DFT results

ordered Hf0.5Zr0.5S1.25Se0.75 in #6 (under +1.5% shear between [100] and [010]) was studied in r2SCANh, where its calculated bandgap equals 1.27 eV.
Sb2STe2 in #8 (external pressure of 6 GPa) was studied in r2SCAN+D3(BJ), where its cell length a equals 14.39 Å, its b equals 4.017 Å, its length of lattice vector c equals 8.936 Å, its theoretical density equals 6.847 g/cc, its average nearest-neighbour interatomic distance equals 2.710 Å and its minimum first-shell distance around Te equals 2.795 Å.
Ta2ReS4Se2 in P3m1 was studied in r2SCAN+D3(BJ) (remark: doubtful: it includes the strain energy of another functional's geometry), where its formation enthalpy equals -0.91 eV per atom.
Within HSE, In2NiAu3Sn3 in #156 is found to have a mean density of states in a window of roughly ±0.2 eV centred on EF of 0.353 states/eV per atom.
MnZn4Sn in #160 was studied in PBEsol+DMFT, where its largest paramagnetic-state d-shell local moment at long times equals 3.291 μB and its largest instantaneous d-shell moment m_inst equals 3.447 μB.
C12H14Ru in #19 (external pressure of 1.5 GPa) was studied in LDA, where its calculated bandgap equals 2.93 eV.
Within HSE, RbPbBi in #186 ((11-20) plane strained biaxially by +1%) is found to have a calculated bandgap of 0.43 eV.
CrPtPdNi in #10 was studied in MACE-MPA-0 (machine-learned potential) (remark: not the ground state), where its cell volume per atom equals 14.1 Å3/atom.
CsGaTe2 in Ama2 was studied in r²SCAN, where its harmonic mean of the directional hole effective masses equals 0.914 m0.
CoReS4 in #65 was studied in GGA-PBEsol, where its cell volume per atom equals 16.2 Å3/atom.
PtAu2InBi in #156 was studied in HISS, where its calculated bandgap equals 0.00 eV.
Within rMS-RPBEl, ZnCuSi2O6 in #146 (remark: doubtful: it includes the strain energy of another functional's geometry) is found to have a formation enthalpy of -1.75 eV per atom.